Computed values

Mo(110) with half a monolayer of O adsorbed at three-fold hollows in a (2×1) pattern, surface Mo atom (bonded to 2 O and 10 Mo, and to N of the adsorbate; 1.0 Å below the adsorbate-free surface's top heavy atom) beside reacted ZrCp(NMe2)3 (split into C9H17N2Zr (on Mo and O) and C2H6N (on Mo)), coverage 0.89 per nm² / PBEsol ΔSCF on r2SCAN+rVV10 geometries (remark: its lab check passed, but had no case like this; other products may be lower) / Mo 3d5/2 BE (vs. EF, one-point calibration to experiment): 228.35 eV / molybdenum 3d5/2 core-electron binding energy shift (ΔCEBE) from the same level in the substrate: 0.45 eV